NaCrSSe (No. 160) by PET-OMat-S (machine-learned potential) → bulk modulus 53 GPa